## Sr-Nb co-doped m-Hf0.5Zr0.5O2 (P21/c), 6.25 cat% Sr and 12.5 cat% Nb, stress-free, one quasi-random Hf13Zr13Nb4Sr2O64 cell
r²SCAN+rVV10 results
mean static k value at fixed strain: 20.5
smallest principal component of the clamped static dielectric tensor: 16.3
intermediate principal value of the clamped static dielectric tensor: 21.9
largest principal static relative permittivity ε^S: 23.2

## low-cristobalite SiO2(101) carrying 4.9 single (Q³) SiOH groups per 100 Å², reaction O-SiH2(NEt2)* + H2O2 → O-SiH2(OOH)* + HNEt2 (co-reactant's ligand exchange; following O-H* + SiH2(NEt2)2 → O-SiH2(NEt2)* + HNEt2; the grafted Si is bonded to one O of the surface), 1.63 nm² cell
HSE06-D3(BJ)//r²SCAN+rVV10 with a ωB97M-V cluster correction results
remark: not checked against measurements; other bonds change too
reaction energy after byproduct desorption, relative to the separated reactants: -0.27 eV
energy of the adsorbed products relative to the separated reactants, prior to desorption: -1.03 eV
ΔE for desorption of the volatile product: 0.75 eV

## normal Si–O bond near the interface of SiO2 on Si0.75Ge0.25(001) with its lattice strained to that of Si, 0.8 Å into the amorphous SiO2 from interface 1, total charge 0, reaction: among the atoms of Si-O + HCl, a step that breaks Cl-H and forms Si-Cl and O-H
HSE results
remark: one path at one site in one model; not checked against measurements
formation energy of the initial state from the neutral site and gas-phase HCl: 0.82 eV
E_FS − E(site⁰) − E(HCl, gas): 2.00 eV

## amorphous phase of In-Ga-Zn-O with 2:1:1 cation stoichiometry, O atom (bonded to 2 In, 1 Ga and 1 Zn; 2.60 Å from the defect) at an O vacancy holding one H (charge +1; as H on metal; the missing O was bonded to 1 In and 2 Ga; nearest metals Ga at 1.7 Å, Ga at 2.2 Å, In at 2.3 Å, In at 3.0 Å and Zn at 3.4 Å)
r²SCAN results
remark: not checked against measurements; a learned potential made the glass; without the cell's charged background, about 0.2 eV higher per unit of positive charge; with the core hole its sign may differ
O 1s binding energy shift in the initial-state approximation, relative to the O mean in the pristine film: -0.20 eV
initial-state contribution to the O 1s binding energy shift, referenced to the same atom with no defect present: -0.03 eV

## bare NiSi(010), in the setting Pnma, whose b is the shortest axis, recoil ejection of Si from the surface, kick 25° from the outward normal at a random open azimuth to the Si atom, which has 4 Si-Ni and 1 Si-Si bonds to the surface and lies 0.01 Å below the highest atom, 1.13 nm² cell at 0 K, one trajectory after a recoil of 9.137 eV
r²SCAN molecular dynamics results
outward z-displacement of Si at time 71.06 fs: 3.54 angstrom
outward z-displacement of Si at time 90.51 fs: 4.03 angstrom
outward z-displacement of Si at time 113 fs: 4.51 angstrom

## Ru(0001) + 1/4 ML O (hcp hollows, 2×2), band of the antisymmetric C-H stretch of CH3 bonded to C (the higher in wavenumber of 2 such; one mode per cell) at the reacting site after the step ZnEt2 → ZnEt* + Et*, 1.0 nm² cell
r²SCAN+rVV10 results
remark: not checked against measurements; the product may have lower forms
I_IR per cell (E ⊥ surface): 0.0 km/mol

## clean 4H-SiC (11-20), C atom (bonded to 3 H and C) of intact adsorbed acetic acid, coverage 0.93 per nm²
r²SCAN ΔSCF on r²SCAN+rVV10 geometries results
remark: not checked against measurements; at best metastable, as a reacted form is lower
C 1s binding energy shift relative to C bonded to 3 H and C in gas-phase AcOH: -1.54 eV
initial-state C 1s CLS vs. C with 3 H and one C as nearest neighbors in AcOH vapor: 0.55 eV
core-hole screening contribution to the C 1s binding energy shift with respect to C bound to 3 H and another C in gaseous AcOH: -2.09 eV

## bare anatase TiO2(101) slab, ordered monolayer of the alcohol C10H5F17O (R-OH → RO* + H*, R = 1H,1H,2H,2H-perfluorodecyl, H* on a surface anion), 2.58 molecules per nm², 1 per cell
r²SCAN+rVV10 on rev-vdW-DF2 geometries results
remark: not checked against measurements; protons moved, so the layer isn't quite the equation's product
per-molecule reaction energy ΔE_r (from the uncoated surface and gaseous reactant, ΔE_r < 0 favorable): -1.96 eV

## InGaZnO4 glass, reaction Zn-O + H2 → Zn-H + H-O of one molecule with one Zn-O bond, at one 2.05 Å bond picked for a low transition state, with the attacked Zn bonded to 4 O, and the leaving O to 2 Ga and 2 Zn at angles of 99°, 113° and 126° to the bond
PBE0-D3(BJ) on r²SCAN+rVV10 geometries results
remark: a learned potential made the glass
calculated HOMO–LUMO gap at Γ of the initial molecule-free cell: 3.34 eV
calculated band gap E_g of the simulation cell (Γ point, pre-reactive complex): 3.41 eV

## clean silicon (001) surface with a 2×1 reconstruction, reaction NH3(g) → NH2* + H* (dissociative adsorption) at neighbouring atoms of two dimers in one row (bare Si and bare Si), 2.36 nm² cell
r²SCAN+rVV10 results
remark: this method missed its lab check on barriers; a state with two lone dangling bonds may have a lower, spin-polarized form
activation energy from the adsorbed state: 0.88 eV
apparent activation energy (TS relative to the separated reactants): -0.77 eV
reverse activation barrier E_a(rev): 1.43 eV

## Ga-doped rutile TiO2 with 2 Ga replacing Ti and 1 O vacancy per 8 formula units, lowest arrangement found, (101) film clamped to the lattice of SnO2, space group P1, the ideal rutile cell's axes
r²SCAN+rVV10 results
remark: not checked against measurements; for one orientation of the dopants; the film keeps a shear from its dopants' order
a-axis length: 4.711 angstrom
b-axis length: 4.748 angstrom
lattice parameter c: 2.955 angstrom

## InF3(01-12) surface, reaction In(dmae)* + F* + Hdmae(g) → In(dmae)2* + HF(g) (dmae = 2-dimethylaminoethoxide) at a top In atom (originally bonded to 6 F), 1.17 nm² cell
RPBE//r²SCAN+rVV10 results
remark: not checked against measurements
ligand uptake energy (negative = exothermic): 0.88 eV

## amorphous oxide of In and Zn in the atomic ratio 1:1, O atom (neighbours Zn at 1.90 Å (which has 4 O), Zn at 1.97 Å (4 O), Zn at 2.01 Å (4 O), In at 2.07 Å (5 O); 2.3 Å from the defect) at an O vacancy (charge +2; the missing O was bonded to 2 In and 2 Zn; nearest metals In at 2.2 Å, Zn at 2.3 Å, Zn at 2.5 Å, In at 2.7 Å and Zn at 2.9 Å), 1 eV broadening, energy scale calibrated to ZnO's measured peak
LAK with a full core hole on r²SCAN geometries results
remark: not checked against measurements; a learned potential made the glass; includes a lasting rearrangement of the glass
O K-edge XANES peak height (absolute cross section, peak 1 of 3): 0.93 Mb
oxygen K-edge photoabsorption cross section at peak 2 of 3: 0.63 Mb
absolute height of the 3rd of 3 oxygen K-edge absorption peaks: 0.39 Mb

## amorphous oxide of Ga and Zn in the atomic ratio 1:2, O atom (bonded to 1 Ga and 2 Zn at 1.81 to 1.98 Å), defect-free, quenched sample 3
LAK on r²SCAN geometries results
remark: such values missed their lab check; a learned potential made the glass; the sign means little, as η is near 1
C_Q(¹⁷O): -4.40 MHz

## amorphous In-Ga oxide (In:Ga = 1:1), In atom (bonded to 5 O; 3.89 Å from the defect) at interstitial H (charge +1; as a hydroxyl; nearest metals Ga at 2.3 Å, Ga at 2.4 Å, Ga at 2.7 Å, Ga at 2.8 Å and In at 2.9 Å)
r²SCAN results
remark: such values missed their lab check, which had only other elements; a learned potential made the glass
quadrupole coupling constant C_Q of ¹¹⁵In: 265 MHz
electric field gradient asymmetry parameter: 0.17

## β-Si3N4(0001) with 6.0 NH2/nm² and 6.0 NH/nm², band of the symmetric Si-N stretch of NH bonded to two Si (mixed with the rock of CH3 bonded to Si; symmetric Si-C stretch of CH3 bonded to Si; one mode per cell) at the reacting site after the step N-H* + SiMe3Cl → N-SiMe2Cl* + CH4, 1.5 nm² cell
GGA-PBEsol results
remark: such values missed their lab check in r2SCAN+rVV10; the product may have lower forms; less sure, as it couples to atoms that were held
wave number (harmonic): 702 cm⁻¹

## CH3* + SiH3* formation from SiH3CH3* on the (210) plane of HfSi with a terminating Si layer (unit cell edges b < c < a)
rev-vdW-DF2 results
remark: this method missed its lab check
activation energy from the adsorbed reactant: 1.12 eV
transition-state energy relative to the gas-phase reactant: -0.14 eV

## amorphous oxide of In and Zn in the atomic ratio 1:5, O atom (bonded to 1 In and 3 Zn; to 2 In and 3 Zn without the defect; 2.86 Å from the defect) at an O vacancy holding one H (charge -1; as H on metal; the missing O was bonded to 4 Zn; nearest metals Zn at 1.7 Å, Zn at 1.8 Å, Zn at 1.9 Å, Zn at 2.1 Å and Zn at 3.2 Å)
LAK on r²SCAN geometries results
remark: such values missed their lab check; a learned potential made the glass; it may ionize in a larger cell; metals trap two of the electrons, and in HSE06 such forms are almost never as stable as charge +1
C_Q(¹⁷O): -1.84 MHz

## SiO2 (nitrided) on SiC (4H polytype, polar planes), C atom (bonded to 1 O at 1.47 Å and 3 Si at 1.93 to 1.98 Å; 2.5 Å from the defect's centre; 0.6 Å into the 4H-SiC from the interface at the C face (000-1) of 4H-SiC) at interstitial H (charge +1; 2.3 Å into the 4H-SiC from the interface at the C face (000-1) of 4H-SiC) in a stack
r²SCAN ΔSCF on HSE06 geometries results
remark: atoms' shifts narrowly missed their lab check; one small model of the interface; not converged with the cell's size
C 1s core-level shift (CLS) referenced to the average binding energy inside the 4H-SiC with the defect absent: 2.91 eV

## vanadium aluminum carbide [P63/mmc, hexagonal], vacancy-mediated Ga diffusion, on Al's site, paired with a vacancy of Al
r²SCAN results
remark: this method missed its lab check; diffusion in real samples may be far faster
Q with thermal equilibrium vacancies (relative to bulk Al): 3.74 eV

## amorphous oxide of In and Ga in the atomic ratio 3:1, O atom (bonded to 2 In and 1 Ga; 2.15 Å from the defect) at an O vacancy holding one H (charge +1; as H on metal; the missing O was bonded to 2 In and 2 Ga; nearest metals Ga at 1.9 Å, In at 2.3 Å, Ga at 2.4 Å, In at 2.5 Å and Ga at 3.4 Å)
LAK on r²SCAN geometries results
remark: such values missed their lab check; a learned potential made the glass; the structure isn't a minimum in HSE06; includes a lasting rearrangement of the glass
C_Q(¹⁷O): 6.15 MHz

## an extra Sr atom in amorphous La2O3, charge +2, mean over cells
r²SCAN+rVV10 on r²SCAN geometries results
remark: not checked against measurements; a learned potential made the glass; a saddle is unconfirmed; the glass settles at the lowest site, which raises the barrier
ΔE‡ for 10 Å migration from the lowest-energy site: 6.60 eV

## amorphous oxide of In and Ga in the atomic ratio 1:2, In atom (bonded to 6 O; 2.88 Å from the defect) at interstitial H (charge +1; as a hydroxyl; nearest metals Ga at 2.3 Å, In at 2.4 Å, In at 2.6 Å, Ga at 2.7 Å and In at 2.9 Å)
r²SCAN results
remark: such values missed their lab check, which had only other elements; a learned potential made the glass
quadrupole coupling constant C_Q of ¹¹⁵In: -102 MHz
electric field gradient asymmetry parameter: 0.20

## monoclinic zirconia [P21/c, monoclinic], Y_{Zr}-F_{O} associate, charge +1, spin 1/2, on the O site with 3 Zr at a mean 2.09 Å, about C1 symmetry, nucleus: Y with 6 O at 2.17 to 2.40 Å and 1 F at 2.23 Å, part of the defect, 2.4 Å from the atom with the most spin
HSE results
remark: the isotropic part lacks core polarization
⁸⁹Y Fermi contact coupling a_iso: 1.84 MHz
axial component b of the ⁸⁹Y hyperfine tensor (where A∥ = a + 2b): -0.74 MHz